| Formula | System | Method | Remark | Result |
|---|---|---|---|---|
| gas-phase reaction Hf(CH3)2Cp2 + SiH(OSiH3)3 → Hf(Si(OSiH3)3)(CH3)2Cp + CpH | second reactant: a molecular model of a hydride; surface modeled: silica | ωB97M-V//ωB97X-D3(BJ) | - | Eckart-barrier tunneling enhancement factor at the highest saddle point at 100 °C 1; Eckart-barrier tunneling enhancement factor at the highest saddle point at 200 °C 1; Eckart-barrier tunneling enhancement factor at the highest saddle point at 300 °C 1; Eckart-barrier tunneling enhancement factor at the highest saddle point at 400 °C 1 |
| interstitial H in amorphous InGaZnO4 of low density (5.53 g/cm³) | mean over samples | HSE06 (relaxed in HSE06) | a learned potential made the glass; not checked against measurements; the RPA puts such levels lower in energy; some of its traps are shallow in r2SCAN, and may ionise in a larger cell | thermodynamic (+1/-1) level measured downwards from the conduction band minimum, with the site optimized separately for each charge state -0.33 eV |